formula, space group, case, theory, result
(010) Sb2 Se1 Sn2 Te4 surface, "Cm, monoclinic", 12.2 Å thick film, DFT-PBE, electron affinity 4.07 eV
In2Ga2SbP3, Cmm2, -, DFT-PBE, mean distance from Ga to its 4 nearest neighbours 2.493 Å